DFT results

1. Ca₂GaPN₄ (Pmn2₁), neutral V_N: DFT (r2SCAN) ΔM_tot per vacancy 1 μB
2. Ti₂CoNi (P4/mmm): DFT (r2SCAN) maximum local magnetic moment 1.48 μB, saturation magnetic polarisation Js 0.00 T, abs(P(EF)) 0.00 %, FM stabilisation energy against the most favourable competing order -22 meV per magnetic atom
3. RbLiS₂O₇ (P-1): DD-r²SCANH with spin-orbit coupling Eg^dir − Eg (DD-r2SCANH) 0.00 eV
4. (10-14)-oriented NbVC₂ surface (R-3m): DFT (r2SCAN) electron work function 3.94 eV
5. K2CoO4 (Pnma): DFT (r2SCAN) D_calc 2.96 g/cm^3, cohesive energy (E_coh) 3.74 eV/atom
6. MgMo₂O₂(PO₄)₂ (P1): r²SCAN+U E_f -2.42 eV/atom
7. Ce₂ZrN₃ (Immm): DFT (r2SCAN) elongation ratio of the Wulff shape 1.01, flatness of the minimum-surface-energy crystal shape 1.01, Wulff-averaged surface energy 1.09 J/m², formation energy at a particle size of 5 nm -1.612 eV/atom, equilibrium crystal shape (ECS) sphericity Ψ 0.83
8. Ho₂O₂Se (P-3m1): r²SCAN+rVV10 E_f -3.53 eV/atom